{"compound": "HfF₄ (100) with one HfF₄ unit added", "system": "reaction HfH* + F* + H2(g) → HfH2* + HF(g) at the added Hf atom (originally bonded to 6 F), 1.52 nm² cell", "method": "RPBE//r2SCAN+rVV10", "remark": "not checked against measurements", "ligand uptake energy (negative = exothermic) [eV]": 1.84}
{"compound": "fluorinated α-Al₂O₃(0001) with 10.2 F/nm²", "system": "reaction Al* + PEt3(g) → Al(PEt3)* at a top Al atom (originally bonded to 3 F and 3 O), in a rebuilt form of the surface, 1.37 nm² cell", "method": "ωB97M-V//r2SCAN+rVV10", "remark": "not checked against measurements; the surface has many rebuilt forms, and lower ones may exist", "ligand uptake energy (negative = exothermic) [eV]": -2.27}
{"compound": "m-ZrO₂(1̄11) fluorinated to 18.0 F per nm²", "system": "reaction Zr(NMe2)* + F* + Ga(NMe2)3(g) → Zr(NMe2)2* + GaF(NMe2)2(g) at a top Zr atom (originally bonded to 6 F; already out on the surface, 6.4 Å from its lattice site), in a rebuilt form of the surface, 1.33 nm² cell", "method": "r2SCAN+rVV10", "remark": "not checked against measurements; includes a rearrangement of the surface; the surface has many rebuilt forms, and lower ones may exist; the surface is metastable, as it has a lower form", "ligand uptake energy (negative = exothermic) [eV]": 0.21}
{"compound": "a-GaF₃", "system": "reaction Ga(C2H5)2* + F* + Zn(C2H5)2(g) → Ga(C2H5)3* + ZnF(C2H5)(g) at a top Ga atom (originally bonded to 5 F), 1.39 nm² cell", "method": "HSE06-D3(BJ)//r2SCAN+rVV10", "remark": "not checked against measurements; a state may be metastable; one site of one small amorphous model", "ligand uptake energy (negative = exothermic) [eV]": 0.27}
{"compound": "(110) CuCl surface", "system": "reaction Cu* + Cl* + HNMe2(g) → Cu(NMe2)* + HCl(g) at a top Cu atom (originally bonded to 3 Cl), 1.60 nm² cell", "method": "RPBE//r2SCAN+rVV10", "remark": "not checked against measurements; the whole slab distorted, so it may not be the real surface", "ligand uptake energy (negative = exothermic) [eV]": 1.19}
{"compound": "(100) HfF₄ surface", "system": "reaction Hf* + F* + NH3(g) → Hf(NH2)* + HF(g) at a top Hf atom (originally bonded to 6 F), 1.52 nm² cell", "method": "RPBE//r2SCAN+rVV10", "remark": "not checked against measurements", "ligand uptake energy (negative = exothermic) [eV]": 0.85}
{"compound": "(001) SnF₄ surface", "system": "reaction Sn* + F* + HBr(g) → SnBr* + HF(g) at a top Sn atom (originally bonded to 6 F), 1.65 nm² cell", "method": "HSE06-D3(BJ)//r2SCAN+rVV10", "remark": "not checked against measurements", "ligand uptake energy (negative = exothermic) [eV]": -0.65}
{"compound": "a-HfOF₂", "system": "reaction HfH* + F* + H2(g) → HfH2* + HF(g) at a top Hf atom (originally bonded to 6 F), 1.39 nm² cell", "method": "HSE06-D3(BJ)//r2SCAN+rVV10", "remark": "not checked against measurements; one site of one small amorphous model", "ligand uptake energy (negative = exothermic) [eV]": 1.84}
{"compound": "fluorinated anatase TiO2(101), with 10.3 F per nm²", "system": "reaction TiH* + F* + SiH4(g) → TiH2* + SiH3F(g) at a top Ti atom (originally bonded to 4 O and 2 F), 1.16 nm² cell", "method": "rev-vdW-DF2//r2SCAN+rVV10", "remark": "not checked against measurements; a state may be metastable", "ligand uptake energy (negative = exothermic) [eV]": 0.54}
{"compound": "NiF2(110)", "system": "reaction NiH* + F* + H2(g) → NiH2* + HF(g) at a top Ni atom (originally bonded to 5 F), 1.20 nm² cell", "method": "rev-vdW-DF2//r2SCAN+rVV10", "remark": "not checked against measurements; its electronic state is in doubt", "ligand uptake energy (negative = exothermic) [eV]": 0.81}
{"compound": "amorphous ZrF4", "system": "reaction Zr(acac)2* + F* + Sn(acac)2(g) → Zr(acac)3* + SnF(acac)(g) at a top Zr atom (originally bonded to 6 F), 1.39 nm² cell", "method": "ωB97M-V//r2SCAN+rVV10", "remark": "not checked against measurements; a state may be metastable; crowded by its periodic images; one site of one small amorphous model", "ligand uptake energy (negative = exothermic) [eV]": 0.45}
{"compound": "(110) ZnF₂ surface", "system": "reaction Zn(NMe3)* + NMe3(g) → Zn(NMe3)2* at a top Zn atom (originally bonded to 5 F), 1.65 nm² cell", "method": "HSE06-D3(BJ)//r2SCAN+rVV10", "remark": "not checked against measurements; a state may be metastable", "ligand uptake energy (negative = exothermic) [eV]": 0.29}